Computed values

Within r2SCAN ΔSCF on r2SCAN+rVV10 geometries, a Cl atom (bonded to Al, and to Ru of the surface) of intact adsorbed AlMe2Cl on O-precovered Ru(0001) (0.25 ML, hcp sites, 2×2) (at a coverage of 0.99/nm²) (remark: not checked against measurements) is found to have a core-level Cl 2p3/2 binding-energy shift (relative to Cl bonded to Al in gaseous AlMe2Cl, after adding the adsorbate-free surface's work function) of -1.73 eV, an initial-state part of the Cl 2p3/2 shift (relative to Cl bonded to Al in gaseous AlMe2Cl, after adding the adsorbate-free surface's work function) of 1.07 eV and a final-state (screening) part of the Cl 2p3/2 shift (relative to Cl bonded to Al in gaseous AlMe2Cl, after adding the adsorbate-free surface's work function) of -2.80 eV.

A Cl atom (in Cl2Si; bonded to Si; one of 2 alike) of the adsorbed product of the step O-Si(nPr)Cl2* + H → O-SiCl2* + C3H8 (earlier: Si(nPr)Cl3 binds at O-H and loses Cl as HCl) on SiO2(101) (α-cristobalite, single SiOH: 4.9 nm⁻²) (at a coverage of 0.61/nm²) was studied in r2SCAN ΔSCF on r2SCAN+rVV10 geometries (remark: not checked against measurements; the product may have lower forms), where its core-level Cl 2p3/2 binding-energy shift (relative to Cl bonded to Si in gaseous Si(nPr)Cl3) equals -0.37 eV, its initial-state part of the Cl 2p3/2 shift (relative to Cl bonded to Si in gaseous Si(nPr)Cl3) equals 0.35 eV and its final-state (screening) part of the Cl 2p3/2 shift (relative to Cl bonded to Si in gaseous Si(nPr)Cl3) equals -0.72 eV.

Within RPBE ΔSCF on r2SCAN+rVV10 geometries, a Cl atom (in Cl4W; bonded to W, and to 2 Mo of the surface) of the adsorbed product of the step WCl5 → WCl4* + Cl* on bare Mo(110) (coverage 0.89 per nm²) (remark: not checked against measurements; the product may have lower forms) is found to have a core-level Cl 2p3/2 binding-energy shift (relative to Cl bonded to H in gaseous HCl, after adding the adsorbate-free surface's work function) of -3.69 eV.

A Cl atom (bonded to Si of the surface) of reacted AlMe2Cl (split into CH3Al (on N), CH3 (on Si) and Cl (on Si)) on adsorbate-free β-Si3N4(10-10) (at a coverage of 0.76/nm²) was studied in HSE06 ΔSCF on r2SCAN+rVV10 geometries (remark: not checked against measurements; other products may be lower), where its core-level Cl 2p3/2 binding-energy shift (relative to Cl bonded to Al in gaseous AlMe2Cl) equals 0.34 eV.

A Cl atom (bonded to Al of the surface; Cl-surface Al 2.12 Å) of reacted SiH2Cl2 (split into SiH2 (on O) and 2 × Cl (on Al)) on clean α-Al2O3(0001) surface (at a coverage of 0.73/nm²) was studied in PBEsol ΔSCF on r2SCAN+rVV10 geometries (remark: not checked against measurements; other products may be lower), where its core-level Cl 2p3/2 binding-energy shift (relative to Cl bonded to Si in gaseous SiH2Cl2) equals -2.97 eV.

A Cl atom (bonded to Mo) of intact adsorbed MoO2Cl2 on a-InGaZnO4 functionalized with OH at 6.9 groups/nm² (at a coverage of 0.86/nm²) was studied in HSE06 ΔSCF on r2SCAN+rVV10 geometries (remark: not checked against measurements; one small patch, and a learned potential made the glass; the surface is metastable, as it has a lower form; partly dissociated, with a bond stretched by over 18%; at best metastable, as a reacted form is lower; a bond of the surface opens), where its core-level Cl 2p3/2 binding-energy shift (relative to Cl bonded to Mo in gaseous MoO2Cl2) equals -2.97 eV.

A Cl atom (in ClF, which has no bond to the surface; bonded to F) of reacted ClF3 (split into ClF2 (on Hf) and F (on Hf)) on hydroxyl-covered monoclinic HfO2(-111) with OH densities of 2.3 nm⁻² (terminal) and 2.3 nm⁻² (bridging) (at a coverage of 0.76/nm²) was studied in PBEsol ΔSCF on r2SCAN+rVV10 geometries (remark: not checked against measurements; other products may be lower; less sure, as electrons probably drifted into a level that the hole pulls down), where its core-level Cl 2p3/2 binding-energy shift (relative to Cl bonded to 3 F in gaseous ClF3) equals -7.03 eV.

A Cl atom (bonded to Sn, and to Ni of the surface) of intact adsorbed SnCl4 on clean NiSi(010) surface (indexed in Pnma with b as the shortest axis) (at a coverage of 0.89/nm²) was studied in RPBE ΔSCF on r2SCAN+rVV10 geometries (remark: not checked against measurements; the thin slab distorts; the surface is metastable, as it has a lower form; partly dissociated, with a bond stretched by over 18%; at best metastable, as a reacted form is lower), where its core-level Cl 2p3/2 binding-energy shift (relative to Cl bonded to Sn in gaseous SnCl4, after adding the adsorbate-free surface's work function) equals -3.07 eV.

A Cl atom (bonded to Hf) of intact adsorbed HfCl4 on clean W(110) (at a coverage of 0.88/nm²) was studied in RPBE ΔSCF on r2SCAN+rVV10 geometries (remark: not checked against measurements; a charge-transfer final state, so the main line may lie higher), where its core-level Cl 2p3/2 binding-energy shift (relative to Cl bonded to Hf in gaseous HfCl4, after adding the adsorbate-free surface's work function) equals -3.03 eV.

Within HSE06 ΔSCF on r2SCAN+rVV10 geometries, a Cl atom (in Cl3Hf; bonded to Hf, and to 2 La of the surface) of the adsorbed product of the step HfCl4 → HfCl3* + Cl* on pristine hexagonal La2O3(0001) (at a coverage of 0.83/nm²) (remark: not checked against measurements; the product may have lower forms; a little less sure, as it converged slowly) is found to have a core-level Cl 2p3/2 binding-energy shift (relative to Cl bonded to Hf in gaseous HfCl4) of -2.86 eV.

Within HSE06 ΔSCF on r2SCAN+rVV10 geometries, a Cl atom (in Cl3Hf; bonded to Hf; one of 3 alike) of the adsorbed product of the step Si-H* + HfCl4 → Si-HfCl3* + HCl on hydrogen-passivated Si(111) surface with one H per outermost Si atom (at a coverage of 0.87/nm²) (remark: not checked against measurements; the product may have lower forms) is found to have a core-level Cl 2p3/2 binding-energy shift (relative to Cl bonded to Hf in gaseous HfCl4) of -1.60 eV.

Within r2SCAN ΔSCF on r2SCAN+rVV10 geometries, a Cl atom (in Cl2HSi; bonded to Si; one of 2 alike) of reacted SiHCl3 (split into Cl2HSi (on Ge) and Cl (on Ge)) on clean Ge(100)-p(2×2) surface with asymmetric dimers (at a coverage of 0.78/nm²) (remark: not checked against measurements; other products may be lower) is found to have a core-level Cl 2p3/2 binding-energy shift (relative to Cl bonded to Si in gaseous SiHCl3) of -2.09 eV, an initial-state part of the Cl 2p3/2 shift (relative to Cl bonded to Si in gaseous SiHCl3) of -0.16 eV and a final-state (screening) part of the Cl 2p3/2 shift (relative to Cl bonded to Si in gaseous SiHCl3) of -1.93 eV.

Within r2SCAN ΔSCF on r2SCAN+rVV10 geometries, a Cl atom (bonded to 3 Ir of the surface) of the adsorbed product of the step AlCl3 → AlCl2* + Cl* on bare Ir(111) (coverage 0.98 per nm²) (remark: not checked against measurements; the product may have lower forms) is found to have a core-level Cl 2p3/2 binding-energy shift (relative to Cl bonded to Al in gaseous AlCl3, after adding the adsorbate-free surface's work function) of -2.13 eV, an initial-state part of the Cl 2p3/2 shift (relative to Cl bonded to Al in gaseous AlCl3, after adding the adsorbate-free surface's work function) of 1.72 eV and a final-state (screening) part of the Cl 2p3/2 shift (relative to Cl bonded to Al in gaseous AlCl3, after adding the adsorbate-free surface's work function) of -3.85 eV.

A Cl atom (bonded to Ti of the surface) of adsorbed atomic Cl on (111)-oriented TiN with O on every N site of the next growth layer and H attached to one of every three such O atoms (at a coverage of 1.08/nm²) was studied in PBEsol ΔSCF on r2SCAN+rVV10 geometries (remark: not checked against measurements; an idealized termination; a bond of the surface opens; the hole is probably overscreened in this small cell), where its core-level Cl 2p3/2 binding-energy shift (relative to Cl bonded to H in gaseous HCl, after adding the adsorbate-free surface's work function) equals -4.55 eV.

Within PBEsol ΔSCF on r2SCAN+rVV10 geometries, a Cl atom (in Cl2Si; bonded to Si) of reacted Si2Cl6 (split into Cl3Si2 (on Co) and 3 × Cl (on Co)) on clean Co(0001) (at a coverage of 1.19/nm²) (remark: not checked against measurements; other products may be lower) is found to have a core-level Cl 2p3/2 binding-energy shift (relative to Cl bonded to Si in gaseous Si2Cl6, after adding the adsorbate-free surface's work function) of -2.35 eV.

Within RPBE ΔSCF on r2SCAN+rVV10 geometries, a Cl atom (in Cl5W; bonded to W, and to 2 Rh of the surface) of reacted WCl6 (split into Cl5W (on Rh) and Cl (on Rh)) on clean Rh(111) (at a coverage of 1.01/nm²) (remark: not checked against measurements; other products may be lower) is found to have a core-level Cl 2p3/2 binding-energy shift (relative to Cl bonded to W in gaseous WCl6, after adding the adsorbate-free surface's work function) of -1.99 eV.

A Cl atom (bonded to W) of intact adsorbed WCl5 on bare NiAl(110) (coverage 1.08 per nm²) was studied in r2SCAN ΔSCF on r2SCAN+rVV10 geometries (remark: not checked against measurements; a charge-transfer final state, so the main line may lie higher; may include a change of magnetic state), where its core-level Cl 2p3/2 binding-energy shift (relative to Cl bonded to H in gaseous HCl, after adding the adsorbate-free surface's work function) equals -5.35 eV and its final-state (screening) part of the Cl 2p3/2 shift (relative to Cl bonded to H in gaseous HCl, after adding the adsorbate-free surface's work function) equals -4.11 eV.

A Cl atom (bonded to Al and 2 Ru of the surface) of reacted TaCl5 (split into Cl4Ta (on Al and Ru) and Cl (on Al and Ru)) on pristine RuAl(110) (at a coverage of 1.00/nm²) was studied in r2SCAN ΔSCF on r2SCAN+rVV10 geometries (remark: not checked against measurements; other products may be lower), where its core-level Cl 2p3/2 binding-energy shift (relative to Cl bonded to Ta in gaseous TaCl5, the mean over its unlike such atoms, after adding the adsorbate-free surface's work function) equals -2.33 eV, its initial-state part of the Cl 2p3/2 shift (relative to Cl bonded to Ta in gaseous TaCl5, the mean over its unlike such atoms, after adding the adsorbate-free surface's work function) equals 0.33 eV and its final-state (screening) part of the Cl 2p3/2 shift (relative to Cl bonded to Ta in gaseous TaCl5, the mean over its unlike such atoms, after adding the adsorbate-free surface's work function) equals -2.66 eV.

Within PBEsol ΔSCF on r2SCAN+rVV10 geometries, a Cl atom (in Cl3Hf; bonded to Hf; accepting an H bond from N; one of 3 alike) of the adsorbed product of the step N-H* + HfCl4 → N-HfCl3* + HCl on NH2/H-terminated AlN(10-10) (one NH2 on each top-layer Al, one H on each top-layer N) (at a coverage of 1.08/nm²) (remark: not checked against measurements; the product may have lower forms) is found to have a core-level Cl 2p3/2 binding-energy shift (relative to Cl bonded to Hf in gaseous HfCl4) of -3.39 eV.

Within r2SCAN ΔSCF on r2SCAN+rVV10 geometries, a Cl atom (in Cl3Zr; bonded to Zr) of reacted ZrCl4 (split into Cl3Zr (on Co and Si) and Cl (on Co and Si)) on bare CoSi2(111) slab whose topmost trilayer is Si–Co–Si (at a coverage of 0.91/nm²) (remark: not checked against measurements; other products may be lower) is found to have a core-level Cl 2p3/2 binding-energy shift (relative to Cl bonded to Zr in gaseous ZrCl4, after adding the adsorbate-free surface's work function) of -2.65 eV, an initial-state part of the Cl 2p3/2 shift (relative to Cl bonded to Zr in gaseous ZrCl4, after adding the adsorbate-free surface's work function) of -0.52 eV and a final-state (screening) part of the Cl 2p3/2 shift (relative to Cl bonded to Zr in gaseous ZrCl4, after adding the adsorbate-free surface's work function) of -2.13 eV.